Compound; Space group; Functional; Result
orthorhombic La2TiO5; -; r2SCAN; "percent change of axes for 1 percent of volume (a) 0.34; percent change of axes for 1 percent of volume (b) 0.20; percent change of axes for 1 percent of volume (c) 0.46"
In2BiAs; I-42d; r2SCAN+rVV10; "highest mode slope 7.1 cm-1/GPa; highest mode Gruneisen parameter 1.60; least Gruneisen parameter of modes from 50 cm-1 -1.1; bulk modulus 48 GPa"